First-principles data

| formula | case | functional | remark | H − H(separated reactants) at 298 K [kJ mol⁻¹] |
|---|---|---|---|---|
| product adduct Sc(N(CH3)2)Br2···Al(N(CH3)2)2Br of the gas-phase ligand exchange between ScBr3 and Al(N(CH3)2)3 | spin-zero state | PW6B95-D3(BJ)//ωB97X-D3(BJ) | not checked against measurements | -253.0 |
| an intermediate of the gas-phase oxidative addition IrCl3 + SiH2Cl2 → Ir(SiH2Cl)Cl4 | triplet, with both the old and the new bonds, off the path | PBE0-D3(BJ)//ωB97X-D3(BJ) | not checked against measurements; strong spin-orbit coupling is left out | -47.6 |
| reactant complex of the gas-phase ligand exchange Mo((CH3)3CN)2(N(CH3)2)2 + BH3 → MoH((CH3)3CN)2(N(CH3)2) + BH2N(CH3)2 | spin-zero state | PW6B95-D3(BJ)//ωB97X-D3(BJ) | not checked against measurements | -176.7 |
| the product complex of the gas-phase protolysis Rh(C2H4)2Cp + CH3CH2OH → Rh(CH3CH2O)(C2H4)2 + CpH | singlet | r2SCAN-D4//ωB97X-D3(BJ) | not checked against measurements | 79.4 |
| association complex formed by InF3 and Ga(CH3)3 in the gas phase before they exchange ligands to yield In(CH3)F2 and Ga(CH3)2F | spin-zero state | r2SCAN-D4//ωB97X-D3(BJ) | not checked against measurements | -68.8 |
| pre-reaction complex of the gas-phase abstraction Al(N(CH3)2)3 + F → Al(CH3NCH2)(N(CH3)2)2 + HF | spin multiplicity 2 | ωB97M-V//ωB97X-D3(BJ) | not checked against measurements | -409.6 |
| intermediate of the gas-phase ligand exchange Ru(C2H5)Cp(CO)2 + Al(CH3)3 → Ru(C2H5)(CH3)(CO)2 + Al(CH3)2Cp | S = 0, new bonds formed and old bonds not yet broken | r2SCAN-D4//ωB97X-D3(BJ) | not checked against measurements | 39.7 |
| encounter complex in the gas-phase protolytic reaction of RuCl2(CO)3 with HI yielding RuClI(CO)3 and HCl | spin-zero state | r2SCAN-D4//ωB97X-D3(BJ) | not checked against measurements | -53.4 |
| product complex of the gas-phase protolysis Pt(MeCp)(CH3)3 + CH3C(O)OH → Pt(CH3C(O)O)(CH3)3 + MeCpH | singlet; MeCpH: 1-methylcyclopentadiene | ωB97M-V//ωB97X-D3(BJ) | not checked against measurements | -31.3 |
| reactant complex of the gas-phase protolysis CuI + CH3CH(CH3)OH → Cu(CH3CH(CH3)O) + HI | spin-zero state | ωB97M-V//ωB97X-D3(BJ) | not checked against measurements | -117.2 |
| the reactant complex of the gas-phase protolysis SiF4 + HN(CH3)2 → SiF3N(CH3)2 + HF | singlet | PBE0-D3(BJ)//ωB97X-D3(BJ) | not checked against measurements | -53.7 |
| product-side complex on the gas-phase silylation pathway from ReCl5 + Si2H6 to Re(SiH3)Cl4 + SiH3Cl | spin multiplicity 3 | PBE0-D3(BJ)//ωB97X-D3(BJ) (ωB97X-V for some structures) | not checked against measurements; strong spin-orbit coupling is left out | -83.2 |
| complex of In(CH3)2Cl with Ti(CH3)Cl3 formed when In(CH3)3 and TiCl4 exchange ligands in the gas phase | spin-zero state | PW6B95-D3(BJ)//ωB97X-D3(BJ) | not checked against measurements | -73.0 |
| reactant complex of the gas-phase protolysis Cu(iPr-amd) + H2O2 → Cu(OOH) + HiPr-amd | singlet; HiPr-amd: N,N'-diisopropylacetamidine, iPr-amd: N,N'-diisopropylacetamidinate | r2SCAN-D4//ωB97X-D3(BJ) | not checked against measurements | -121.4 |
| product complex of the gas-phase reaction Ru(cyclo[CHCHCHCHN])(EtCp) + Si(CH3)(OSiH3)3 → Ru(cyclo[CHCHCHCHN])(CH3) + Si(OSiH3)3(cyclo[C(CH2CH3)CHCHCHCH]) | singlet; second reactant: a molecular model of a methyl; surface modeled: a low-k organosilicate | PW6B95-D3(BJ)//ωB97X-D3(BJ) | not checked against measurements | 182.5 |
| reactant complex of the gas-phase ligand exchange Mo(CH2CHCH2)Cp(CO)2 + Al(C2H5)3 → Mo(C2H5)Cp(CO)2 + Al(CH2CHCH2)(C2H5)2 | spin-zero state | r2SCAN-D4//ωB97X-D3(BJ) | not checked against measurements | -31.5 |